## w-GaN with 41.7% Sc on the cation sublattice, ordered as complete columns parallel to c, stress-free, Ga28Sc20N48 cell, lowest unconstrained path found for polarization reversal in 48 formula units
HSE06 on r2SCAN+rVV10 geometries results
remark: not checked against measurements
ΔE<sub>sw</sub> (switching barrier): 79.4 meV per formula unit

## Mo(110) slab with a p(2×1) array of O adatoms in threefold-coordinated hollows (½ monolayer), C atom (in C5MoO5; bonded to O and Mo, and to 3 Mo of the surface) of reacted Mo(CO)6 (split into C5MoO5 (on Mo and O) and CO (on Mo)), coverage 0.89 per nm²
RPBE ΔSCF on r2SCAN+rVV10 geometries results
remark: not checked against measurements; other products may be lower
C 1s core-level shift (work function of the adsorbate-free surface added) with respect to C bound to O and Mo in gaseous molybdenum hexacarbonyl: -3.40 eV

## one Ru atom on defect-free freestanding single-layer GaS, where it lands, in a periodic sheet of 64 atoms
r2SCAN+rVV10 results
E<sub>HOMO</sub> vs. vacuum level on the side with the atom: -4.52 eV
E<sub>LUMO</sub> vs. vacuum level on the side with the atom: -3.49 eV

## Q³ α-cristobalite SiO<sub>2</sub>(101) surface (4.9 SiOH nm⁻²), gain peak (mostly the C-C stretch of CH3 bonded to C) in the infrared difference spectrum (after less before, reacting groups only, field normal to the surface, 20 cm-1 line width) of the step O-H* + Hf(NEtMe)4 → O-Hf(NEtMe)3* + HNEtMe, 1.6 nm² cell
r2SCAN+rVV10 results
remark: such values missed their lab check in r2SCAN+rVV10; the product may have lower forms
vibrational frequency in the harmonic approximation: 1039 cm-1

## GaN, Ti<sub>i</sub> defect, charge +1, spin 3/2, about C3v symmetry, nucleus: N with 4 Ga at 1.96 to 2.03 Å and 1 Ti at 2.38 Å, 2.38 Å from the atom with the most spin, mean of 3 alike
HSE06 results
remark: the ground state is unsure
local p-channel spin population (PAW-sphere projection): 0.012 electrons

## InSb, Cr<sub>i</sub> defect
r2SCAN+rVV10 with HSE06 band edges results
remark: a lower state may be missing; a further charge may be stable; this method missed its lab check
maximum stable charge state: 1 e
lower end of the stable charge-state range: 0.00 e

## borophosphosilicate glass with three B and two P to 14 Si (modelled as Si28B6P4O75), reaction P=O + HF → P(F)-OH of one molecule with one P=O bond, at one 1.46 Å bond picked for a low transition state and for a low product, with the attacked P bonded to 4 O, and the double bond's O to 1 P, at the transition state
r2SCAN+rVV10 results
remark: the glass is a bond-switching model; other bonds change too; the highest of 2 saddles
partial charge of the attacked phosphorus from Bader analysis: 3.78 e
partial charge on the double bond's oxygen from Bader analysis: -1.45 e
AIM charge on the fluorine atom from the reactant molecule: -0.81 e
Bader charge on the transferred H atom: 0.70 e

## a free-standing (111) film of 5 cation layers cut from polar orthorhombic (Pca21) ZrO2, polar axis c, with 2 × (O replaced by 2 F) on each face per 46 Å² cell
one-shot HSE06 on r2SCAN+rVV10 orbitals and geometries results
remark: not checked against measurements; it may have no barrier to the lower form; only metastable; the k-mesh can miss a band edge
EA (bulk band edge, positive polar face): 3.39 eV
electron affinity (EA) based on the bulk conduction band edge, on the face with negative polarisation charge: 4.69 eV

## adsorbed Al(CH<sub>3</sub>CH(CH<sub>2</sub>)CH<sub>3</sub>)Br<sub>2</sub> on γ-TiAl(110) with Al termination
optB88-vdW//rev-vdW-DF2 results
remark: the same calculation in rev-vdW-DF2 missed its lab check on binding energies
harmonic-oscillator adsorption free energy at 10 Pa, 200 °C: -0.59 eV
harmonic-oscillator adsorption free energy at 10 Pa, 300 °C: -0.31 eV
harmonic-oscillator adsorption free energy at 10 Pa, 400 °C: -0.03 eV

## gas-phase dissociative ionization e⁻ + Ir(C5Me5)(CO) → Ir(C5Me5)⁺ + CO + 2 e⁻
B2GP-PLYP-D3(BJ)//ωB97X-D3(BJ) results
remark: not checked against measurements; a ground state's spin is unsure
0 K thermochemical threshold energy: 8.66 eV

## breaking of the silicon-silicon bond in Si(SiH<sub>3</sub>)<sub>2</sub>(OH)-SiH<sub>3</sub> (a molecular model of silicon) by the HF<sub>2</sub>⁻ ion in water, 1 further explicit water, etchant at 1 mol/L, associative path
r2SCAN-D4/SMD//B3LYP-D4 results
remark: this method missed its lab check; the change with temperature is unreliable; rough, as its top isn't a saddle; with so few waters the separated reactants lie too high, so the etchant seems too reactive
decadic logarithm of the Eyring–Polanyi rate per bond in s⁻¹ at 80 °C with etchant at 1 mol dm⁻³: 0.1

## clean (100) surface of copper, MoOCl4 adsorbed, 1.01 nm² cell
rev-vdW-DF2//r2SCAN+rVV10 results
remark: this method missed its lab check on desorption; a structure isn't fully relaxed
molecular adsorption energy, E(surface + molecule) − E(surface) − E(molecule): -2.81 eV

## reaction Ru(cymene)(tmm)* + O* → Ru(tmm)* + cyclo[C(CH(CH3)2)CH(O)CHC(CH3)CHCH]* on Ru(0001), cymene: p-cymene, tmm: trimethylenemethane
harmonic transition-state theory on rev-vdW-DF2 results
remark: this method missed its lab check on barriers; the path may rise further; only an estimate, as no saddle converged
log10(k<sub>f</sub>/s⁻¹) at 200 °C, per site at unit coverages: -12.6
log10(k<sub>f</sub>/s⁻¹) at 300 °C, per site at unit coverages: -7.9
log10(k<sub>f</sub>/s⁻¹) at 400 °C, per site at unit coverages: -4.6
lg(k<sub>rev</sub>/s⁻¹) at 300 °C, site-normalised, unit coverages: -20.8

## La3Pd5Si (Imma), r2SCAN structure, axes a < c < b
r2SCAN results
ballistic-limit conductance per cross-sectional area, current crossing the (001) plane: 0.220 ×10¹⁵ S/m²
ballistic-limit conductance per cross-sectional area, current crossing the (100) plane: 0.267 ×10¹⁵ S/m²
ballistic-limit conductance per cross-sectional area, current crossing the (010) plane: 0.228 ×10¹⁵ S/m²
ballistic-limit conductance per cross-sectional area, current crossing the (110) plane: 0.259 ×10¹⁵ S/m²
ballistic-limit conductance per cross-sectional area, current crossing the (101) plane: 0.252 ×10¹⁵ S/m²
ballistic-limit conductance per cross-sectional area, current crossing the (011) plane: 0.227 ×10¹⁵ S/m²

## reaction TaI<sub>2</sub>(g) + e⁻ → TaI(g) + I⁻(g)
B2GP-PLYP-D3(BJ)//ωB97X-D3(BJ) results
remark: not checked against measurements; a ground state's spin is unsure
0 K thermochemical threshold energy: 1.24 eV

## the aqueous equilibrium [TeOF3(OH)2]⁻ + HF ⇌ [TeOF4(OH)]⁻ + H2O
ωB97M-V/SMD//B3LYP-D4 with no outer waters results
remark: not checked against measurements, and ωB97M-V/SMD's mean absolute error on binding constants is 8.1 log units
log K<sub>eq</sub> at 25 °C: 3.3
ΔG°_rxn(25 °C): -18.7 kJ mol⁻¹

## AlN, C<sub>N</sub> defect, net spin 0 μB at charge +3 and 1 μB at charge +2
HISS results
remark: one charge is never the lowest (negative U); the spin is unsure
mass-weighted lattice relaxation ΔQ between the +3 and +2 charge states: 2.47 amu^½ Å
ΔR<sub>max</sub> between charge states +3 and +2: 0.36 angstrom

## ZnS (F-43m, #216), intrinsic-type stacking fault on the (111) plane, under 3% tensile strain along the plane's normal, counting the work against that constant stress
HSE06 on r2SCAN geometries results
remark: not checked against measurements
planar fault energy: 2.1 mJ/m²

## isolated slab with 6 metal-atom layers built from bulk antipolar Pbca HfO<sub>2</sub> in the (100) orientation, indexed on a 10.0 × 5.2 × 5.0 Å cell, with 2 H2O taken up on each face per 26 Å² cell
r2SCAN on r2SCAN+rVV10 geometries results
remark: the same calculation in r2SCAN+rVV10 missed its lab check
γ<sub>surf</sub> (mean of both faces, relative to the crystal and free H2O at 0 K): -0.1 J m⁻²
integral adsorption energy per H<sub>2</sub>O, starting from the uncovered film (negative for exothermic uptake): -1.847 eV

## the gas-phase dissociative ionization e⁻ + SiBr2 → SiBr + Br⁺ + 2 e⁻
B2GP-PLYP-D3(BJ)//ωB97X-D3(BJ) results
remark: not checked against measurements
0 K thermochemical threshold energy: 15.32 eV

## RhCp adsorbed on Rh(211)
optB88-vdW//rev-vdW-DF2 results
remark: the same calculation in rev-vdW-DF2 missed its lab check
energy of formation from Rh(s), CH<sub>4</sub>(g) and H<sub>2</sub>(g): 3.82 eV

## an O vacancy holding one H in amorphous In-Ga-Zn oxide (In:Ga:Zn = 2:1:3), charge +1, with H bonded to In at 1.89 Å, In at 2.08 Å, and 2.67 Å from the nearest O
r2SCAN results
remark: a learned potential made the glass; this method's wavenumbers just missed their lab check
highest harmonic vibrational frequency of H: 1295 cm-1
Bader charge of H: -0.47 e

## O vacancy that has trapped two H in amorphous In–Ga–Zn oxide of composition In:Ga:Zn = 4:2:3, mean over sites, Fermi level at the conduction band minimum, against ½O2 and ½H2
HSE06 results
remark: a learned potential made the glass; not checked against measurements
E<sub>form</sub>, charge state +2: 2.21 eV
E<sub>form</sub>, charge state 0: 3.82 eV

## gaseous AlCl(SH), name: chloro(sulfanyl)aluminium
binary-encounter-Bethe (BEB) theory on Hartree-Fock orbitals with an ωB97M-V threshold results
remark: not checked against measurements
total EI cross section (10 eV): 0.299 Å²
total EI cross section (12 eV): 0.816 Å²
total EI cross section (15 eV): 2.29 Å²
total EI cross section (20 eV): 4.99 Å²
total EI cross section (30 eV): 8.09 Å²
total EI cross section (50 eV): 10.1 Å²

## *CH<sub>2</sub>OH → *CHOH + *H over Ir(211)
optB88-vdW//rev-vdW-DF2 results
remark: the same calculation in rev-vdW-DF2 missed its lab check; no saddle, as the path falls straight to the products
energy of the highest point on the proposed path relative to the adsorbed reactant: 0.25 eV

## hexagonal La<sub>2</sub>O<sub>3</sub>, Ge<sub>La</sub>-H<sub>i</sub> complex, in its lowest form at each charge
DD-r2SCAN results
remark: not checked against measurements
V<sub>rel</sub> (q = +2, E<sub>F</sub> = VBM): 3.8 Å³
relaxation volume ΔV<sub>rel</sub> of the +2 charge state, Fermi energy at the conduction band edge: 4.8 Å³
strain derivative of the defect formation energy, dE_f/dε, for biaxial tension in the (001) plane, q = +2, E<sub>F</sub> at the VBM: 211 meV/%
strain derivative of the defect formation energy for uniaxial stress along [100] (tensile strain positive), charge state +2, E<sub>F</sub> at the VBM, minimum over defect orientations: 9 meV/%
strain coefficient of the formation energy (tension positive) for uniaxial loading along [100] with free lateral relaxation, most positive over orientations, charge +2, Fermi level at E<sub>V</sub>: 58 meV/%

## the reaction Pt(CH3)2(CO)2* + H* → Pt(CH3)(CO)2* + CH4* on Si-terminated PtSi(011) (axes b < a < c)
harmonic transition-state theory on RPBE//rev-vdW-DF2 results
log10(k<sub>f</sub>/s⁻¹) at 200 °C, per site at unit coverages: 0.3
log10(k<sub>f</sub>/s⁻¹) at 300 °C, per site at unit coverages: 2.6
log10(k<sub>f</sub>/s⁻¹) at 400 °C, per site at unit coverages: 4.2
lg(k<sub>rev</sub>/s⁻¹) at 300 °C, site-normalised, unit coverages: -5.2

## Re(0001) with a terrace Cl coverage of 1.0 nm⁻², etch step *Re + *Cl → ReCl(g) (the Re is an adatom, and takes Cl from the terrace), 1.05 nm² cell
rev-vdW-DF2//r2SCAN+rVV10 results
remark: not checked against measurements; the open-shell product is less sure
maximum energy climb along the path through desorption, from any state to a later one: 7.29 eV

## amorphous InGaZnO4 (cooled at 3 K/ps), In atom (neighbours O at 2.04, 2.11, 2.16 and 2.24 Å; H at 1.78 Å; nearest metal In at 3.09 Å; 1.78 Å from the defect) at interstitial H (charge -1; as H on metal; nearest metals In at 1.8 Å, Ga at 1.9 Å, Ga at 2.5 Å, Ga at 2.8 Å and In at 3.8 Å)
r2SCAN ΔSCF results
remark: not checked against measurements; a learned potential made the glass; usually not the lowest form at this charge; includes a lasting rearrangement of the glass; without the cell's charged background, about 0.2 eV higher per unit of positive charge
In 3d binding energy relative to the average for indium in the defect-free film: -0.14 eV

## Hf(MeCp)(NH2) adsorbed on Hf/N-terminated HfN(100)
optB88-vdW//rev-vdW-DF2 results
remark: the same calculation in rev-vdW-DF2 missed its lab check; the program warned about an electronic state
formation energy referenced to solid Hf and gas-phase CH<sub>4</sub>, NH<sub>3</sub> and H<sub>2</sub>: 3.08 eV

## Σ53 (720)[001] symmetric tilt grain boundary in diamond-cubic Si
HSE06 results
remark: not checked against measurements
W<sub>sep</sub>: 2.65 J m⁻²

## clean Mo(110) vs. SiOCH modelled as methylated a-SiO<sub>2</sub> with 2.8 Si-CH<sub>3</sub>/nm² and 1.4 OH/nm², initial uptake of bis(ethylcyclopentadienyl)ruthenium after the inhibitor 3-hexyne (100 Pa; a full layer wherever it stays), precursor at 10 Pa
transition-state theory on optB88-vdW//r2SCAN+rVV10 (no better than guessing on published processes) results
remark: r2SCAN+rVV10 missed its lab check on sticking probabilities; first steps on ideal surfaces, not a film's selectivity; one patch of a glass that a learned potential made; the limits are for a further step that takes 1 s or no time; the slab may have a lower form; this approach missed its lab check on selectivity; uptake on Mo(110) is rough; uptake on SiOCH may be too high
lower bound on the base-10 logarithm of the uptake rate on Mo(110) relative to SiOCH at 150 °C: -2.9
log10(uptake rate on Mo(110) / uptake rate on SiOCH) at 150 °C, upper limit: 0.8